Simulation summary

| Compound | Case | Theory | Remark | Electric quadrupole coupling constant C_Q of the O-17 nucleus [MHz] |
|---|---|---|---|---|
| low-density non-crystalline InGaZnO4 (mass density 5.53 g/cm³) | O atom (bonded to 1 Ga and 2 Zn at 1.86 to 2.00 Å), defect-free, melt-quenched sample 5 | HSE06 on r²SCAN geometries | such values missed their lab check; a learned potential made the glass | 3.43 |